DFT results

When the 180-degree domain wall lying in (010) in ferroelectric Pca21 HfO$_{2}$ (tetragonal pattern retained, half-cell shift of the polar layers, ε$_{a}$ = 0% and ε$_{b}$ = -1.5% normal to the polar axis) is calculated with HSE06 on r²SCAN+rVV10 geometries (remark: not checked against measurements), the calculated E$_{gap}$ (of a single domain, on the supercell's k-mesh) is 6.13 eV, the calculated E$_{gap}$ (with the walls, on the supercell's k-mesh) is 6.05 eV, the VBM shift relative to a single domain is 0.08 eV and the E$_{c}$ − E$_{c}$(single domain) is 0.00 eV.
When In- and Nb-codoped o-HfO$_{2}$ (Pca2₁), In at 3.12% and Nb at 3.12% of the cation sublattice (0 GPa, one Hf$_{30}$InNbO$_{64}$ quasirandom supercell, spatially uniform +P to −P switching, cross-plane oxygen motion through Pbcm) is calculated with HSE06 on r²SCAN+rVV10 geometries, the calculated E$_{gap}$ (at the transition state) is 4.79 eV.
When polar orthorhombic (Pca21) ZrO2 with Al on 6.25% of the cation sites and compensating vacancies on 1.56% of the O sites ((111) film at -1% biaxial strain, one quasi-random Zr30Al2O63 cell) is calculated with r²SCAN (remark: not checked against measurements; the polar phase is strongly distorted), the calculated E$_{gap}$ (counting any defect levels) is 4.09 eV.
When the polar Pca2₁ phase of Hf$_{0.5}$Zr$_{0.5}$O$_{2}$ with 6.25 cat.% La and compensating vacancies on 1.56% of O sites ((001) film, -2% epitaxial strain, one Hf$_{15}$Zr$_{15}$La$_{2}$O$_{63}$ SQS supercell) is calculated with PBEsol (remark: not checked against measurements), the calculated E$_{gap}$ (counting any defect levels) is 3.54 eV.